Simulation summary

1. amorphous InGaZnO₄ generated with a cooling rate of 3 K/ps, O atom (bonded to 2 In, 1 Ga and 1 Zn; 2.70 Å from the defect) at an O vacancy holding one H (charge -1; as H on metal; the missing O was bonded to 2 Ga and 2 Zn; nearest metals Zn at 1.3 Å, Zn at 1.6 Å, Ga at 2.3 Å, In at 2.8 Å and Ga at 3.2 Å): r2SCAN (remark: such values missed their lab check; a learned potential made the glass; it may ionize in a larger cell; metals trap two of the electrons, and in HSE06 such forms are almost never as stable as charge +1) ¹⁷O quadrupole coupling constant (C_Q) 3.71 MHz, ηQ 0.05